Simulation summary

With HSE12s, we obtain for Cl2H3Rb5 (0 1 0) (C2/m, #12) (thickness t = 8.7 Å) (remark: doubtful: the cells may differ in a second way, such as a distortion that only some of them made, so their differences needn't come from the stated change) a calculated smallest direct gap of 3.524 eV.

With hybrid DFT (HSE06), we obtain for MgPb2Se3 (P-3m1) a lattice constant a of 4.185 Å, a lattice constant c of 20.85 Å, a density of 7.095 g/cm³, a mean distance to the nearest neighbour of 2.952 Å and a shortest distance between two atoms of 2.813 Å.

Calculations on Y8Ge5S (I-4) with DFT (r2SCAN) yield a density of states within about 0.4 eV of the Fermi level of 0.662 states/eV per atom.

Calculations on an As-for-Si substitution in PdSiTi (Pnma, #62) (1/16 substitution) with r²SCAN+D3(BJ)-ATM yield a substitution energy of 0.1 eV.

With DFT (r2SCAN), we obtain for NiSiW (0 0 1) (Pnma, #62) (thickness t = 13.9 Å) a surface energy of 2.8 J/m2.

Calculations on neutral antisite Ca on the Cr sublattice in B6CaCr2 (Immm, #71) (27-atom supercell, referenced to the pure elements) with DFT (r2SCAN) yield a defect formation energy of 5.4 eV.

With HSE12, we obtain for a two-dimensional (2D) nanosheet of HS2Ta (R3m, #160) (1 ML) a calculated smallest direct gap of 3.968 eV.

With HISS, we obtain for Ag2BaInSe4 (1 0 0) (I-42m, #121) (thickness t = 10.8 Å) a density of states within about 0.2 eV of the Fermi level of 0.382 states/eV per atom.